Computed values

We ran r²SCAN+rVV10 on rubidium mercury cadmium bromide (Rb₂HgCdBr₆) (C2/m) and found that its energy above hull is 36 meV/atom, its cohesive energy is 2.54 eV/atom, its density is 4.92 g/cm³ and its formation energy with spin-orbit coupling is -1.268 eV/atom. When PbI2 (P-3m1) is measured, the refractive index is 2.8 (at 589 nm, in the basal plane) and the refractive index is 2.13 (at 589 nm, along c). We ran r²SCAN+rVV10 shifted to the HSE06 gap on 6R-PbI2 (R-3m) and found that its refractive index at 589 nm (across c) is 2.65 and its refractive index at 589 nm (along c) is 2.60.